First-principles data

compound	case	theory	Sn(center)–Br(ligand) distance [Å]	bromine–tin–bromine angle [deg]
gaseous SnBr3	name: tin tribromide	ωB97X-D3(BJ)	2.461	108